Calculated properties

formula; system; functional; remark; relative electronic energy of the quartet state (sextet = 0) [eV]
gaseous Cr(C6H6)⁻; sextet, in loosely held pieces, anion of: (benzene)chromium; ωB97M-V//ωB97X-D3(BJ); the quartet is spin-contaminated, so the true gap may differ much; 0.69